First-principles data

1. CaO (space group P63/mmc), at a temperature of 600 K: r²SCAN frequency below which heat is carried in 100 nm grains (50%) 167 cm-1, frequency below which heat is carried in 100 nm grains (90%) 277 cm-1